Compound & Symmetry & System & Theory & Remark & Workfunction [eV] \\
\hline
Ru2CoCuAl2(110) slab & P4/mmm & 8.2 Å film & HSE06 & - & 4.7 \\
CmPd3(111) slab & Pm-3m & 9.4 Å film & LDA & not the ground state & 4.3 \\
Mg5Sb(100) slab & Cmmm & 6.6 Å film & PBEsol+D3(BJ) & - & 3.9 \\
PdGa3Sn(010) slab & P21/m & 7.8 Å film & HSE06 & - & 4.2 \\
Mg5TiIr6 & - & (001) slab, about 13 Å thick ({110} on the underlying cubic axes), with Cd for the outermost Mg & SOGGA & - & 4.3 \\
Sn2Ge3C & Imm2 & (100) surface, 9.7 Å film & PBEsol & - & 4.4 \\
Y3RhNi(010) slab & P21/m & 7.9 Å film & HSE06 & - & 3.0 \\
V-phase Sc2AlSi2(100) slab & - & 9.8 Å film & r2SCAN+rVV10 & - & 3.6 \\